Calculations on AgBaAs [P-6m2] with WC yield a density of states within about 0.2 eV of the Fermi energy of 0.114 states/eV per atom.